Formula & Theory & Remark & 298 K reaction enthalpy [eV] \\
\hline
reaction TiCpCl3(g) + 7/2 SiH4(g) → TiSi2(s) + 3/2 SiCl2(g) + 5/2 C2H2(g) + 7 H2(g) & ωB97M-V with measured sublimation enthalpies and rev-vdW-DF2's formation energy of the solid & this method missed its lab check & 6.49 \\
reaction Ni(CH2CHCH2)2(g) → Ni(s) + 2 C2H2(g) + 2 CH3(g) & ωB97M(2) with measured sublimation enthalpies & the same calculation in ωB97M-V missed its lab check & 7.05 \\
reaction CoCp2(g) + 10 O2(g) → Co(s) + 10 CO2(g) + 5 H2(g) & ωB97M-V with measured sublimation enthalpies & this method missed its lab check & -43.19 \\